DFT results

* Ga4MnPt3Sr2 in P-4m2: r²SCAN atomic volume 20 Å3/atom